First-principles data

Crystal, System, Functional, Remark, Result
anatase TiO2 with 1 Mg for Ti and 2 Sb for Ti in 16 formula units, "lowest arrangement found, stress-free, space group C2, the ideal anatase cell's axes a ≤ b, single domain at 0 K and fixed strain", r²SCAN+rVV10 with PBEsol's Born charges and ε∞, this method missed its lab check, "large-signal permittivity along b over ±1 MV/cm 44.3; P_ind along b (E = 1 MV/cm, stiffer sense) 3.82 μC/cm2; stored energy density ∫E dP from 0 to 1 MV/cm along b, on the stiffer side of the P–E curve 1.89 J/cm³; induced dipole moment per unit volume at 1 MV/cm along the dielectrically softer sense of b 3.85 μC/cm2; energy stored per unit volume in a 1 MV/cm field along the softer of the ±b directions 1.91 J/cm³"
rutile TiO2 with 1 Ti replaced by Zn and 2 by Ta in a supercell of 16 formula units, "lowest-energy ordering found, stress-free Cm structure, ideal rutile setting with a ≤ b, clamped single-domain response at 0 K", PBEsol, "the same calculation in r2SCAN+rVV10 missed its lab check; the rutile cell can't hold a distortion that may lower it; functionals disagree on how polar it is; seems to include a switch that may be irreversible; the cell is polar, so this may be a frozen ferroelectric's response; undoped rutile TiO2 comes out much too soft", "large-signal ε_r (E ∥ c, ±1 MV/cm) 313; polarization change ΔP from 0 to 1 MV/cm along the stiffer of the ±c directions 14.38 μC/cm2; energy-storage density W at E = 1 MV/cm (E ∥ c, stiffer polarity) 6.46 J/cm³; ΔP_c at 1 MV/cm (E ∥ c, softer sense) 40.90 μC/cm2; c-axis energy storage density (ESD) at 1 MV/cm for the softer polarity 10.82 J/cm³"